Calculated properties

Within HSE06-D3(BJ)//r2SCAN+rVV10, the etch step (*Ge)3GeH + HBr(g) → (*Ge)3GeBr + H2(g) (HBr replacing H) on (111)-oriented germanium in which every top surface atom carries one H atom (periodic slab with a lateral area of 1.25 nm²) (remark: its k-points omit Γ, so the gap may be too wide) is found to have a calculated initial thin-slab band gap including surface states of 1.82 eV, a vacuum-aligned HOMO level of the starting slab of -4.87 eV, a lowest unoccupied level of the slab relative to the vacuum level before reaction of -3.05 eV, a calculated electronic gap of the thin slab model at the TS geometry, counting surface states of 1.58 eV, a calculated HOMO–LUMO gap of the thin slab after the step (including surface states, any gaseous product removed) of 1.82 eV and a highest occupied orbital energy ε_HOMO of the slab relative to E_vac (post-step, any volatile product removed) of -5.16 eV.